{"formula": "Cs3VTe4", "sg": "Pnma, No. 62", "xc": "PBEsol", "theoretical band-gap energy [eV]": 0.91}
{"formula": "Pd2RhTe3", "sg": "Pnma, No. 62", "xc": "r2SCAN", "theoretical density [g/cm3]": 9.12, "energy relative to competing phases [meV per atom]": 68, "E_coh [eV/atom]": 3.76, "electronic density of states at the Fermi level N(EF) [per eV per atom]": 0.63}
{"formula": "WNi6Ge", "sg": "P4/mmm, No. 123", "xc": "r2SCAN", "B0 [GPa]": 231}
{"formula": "Sr4AcAsSe4", "sg": "I4/mmm, No. 139", "case": "V_Se^{0} defect", "xc": "r2SCAN+rVV10", "ΔM_tot per vacancy [μB]": 0.26}